At the r2SCAN level, La2N3H3 (Fddd) shows a theoretical energy band gap of 2.7 eV.

At the r2SCAN level, AuVO4 (C2/c) shows a modulus of elasticity in shear of 18 GPa and an E-modulus of 43 GPa.

At the r2SCAN level, CaVSiO4 (Pnma) shows a maximum atomic magnetic moment μ_max of 2.23 μ_B, a magnetic polarization J of 0.00 T and an energy change from FM to the most stable non-FM ordering of -45 meV per magnetic atom.

According to r2SCAN, Fe7Al2Si4 (P6/mmm) has a magnetization M of 1.1 μB/atom.

At the r2SCAN level, Y2Mg7 (R3m) shows an E_f of 0.0 eV atom⁻¹.

At the r2SCAN level, the (110) surface of NbO(PO4) (Pna21) shows a specific surface energy of 1.1 J/m².

According to r2SCAN, Hf6N2Po (C2221) has a crystallographic density Dx of 13.40 g/cm³, an E_hull (compound itself excluded from the hull) of 92 meV/atom, a cohesive energy of 6.49 eV atom⁻¹ and a density of states at the Fermi level of 0.38 per eV per atom.

According to r2SCAN, Hf3InPbB4 (P3m1) has a volume per atom of 15 A^3/atom.

At the r2SCAN level, Re3B (P63/mcm) shows a magnetization M of 0.0 μB/atom.

At the r2SCAN level, the (001) surface of BaMgH3Cl (Pnma) shows a specific surface energy of 0.4 J/m².

According to r2SCAN+rVV10, TlAsO3 (R-3) has a crystallographic density Dx of 6.95 g/cm³, an E_hull (compound itself excluded from the hull) of -30 meV/atom and a cohesive energy of 4.05 eV atom⁻¹.

At the r2SCAN+rVV10 level, PbLaBi10OSe8 (Cm) shows a crystallographic density Dx of 8.09 g/cm³, an E_hull (compound itself excluded from the hull) of 73 meV/atom, a cohesive energy of 3.33 eV atom⁻¹ and a density of states at the Fermi level of 0.16 per eV per atom.